Computed values

* gas-phase oxidative addition of HI to Ru(CH2CHCH2)2 to form RuH(CH2CHCH2)2I: ωB97X-D3(BJ) (remark: a species has a lower, rearranged form) internuclear distance R(I-H) of the ruptured bond in the reaction product 2.93 Å, MBO(I···H) for the cleaved bond in the product 0.04, Ru–I internuclear separation for the product's new bond 2.63 Å, Mayer bond order between the newly bonded Ru and I atoms in the product 0.90, Ru–H internuclear separation for the product's new bond 1.52 Å, Mayer bond order between the newly bonded Ru and H atoms in the product 0.92
* gas-phase oxidative addition Cu(hfac) + HI → CuH(hfac)I, hfac: hexafluoroacetylacetonate: ωB97X-D3(BJ) (remark: a species has a lower, rearranged form; a species is a high-lying triplet, not what would really form) internuclear distance R(I-H) of the ruptured bond in the reaction product 2.61 Å, MBO(I···H) for the cleaved bond in the product 0.11, Cu–I internuclear separation for the product's new bond 2.52 Å, Mayer bond order between the newly bonded Cu and I atoms in the product 0.82, Cu–H internuclear separation for the product's new bond 1.62 Å, Mayer bond order between the newly bonded Cu and H atoms in the product 0.68